Computed values

Crystal  Functional  TS C···H distance (bond cleavage) [Å]  d(H–O) at the transition state for the incipient bond [Å]  abs(ν_imag) at the TS, rigid slab [cm^-1]  net Bader charge on the adsorbate in the activated complex [e]  Zero-point vibrational energy correction to the forward reaction barrier [eV]
conversion of adsorbed CH3CC and adsorbed oxygen into adsorbed CH2CC and adsorbed OH on Ru(0001)  rev-vdW-DF2  1.47  1.19  1218  -1.21  -0.13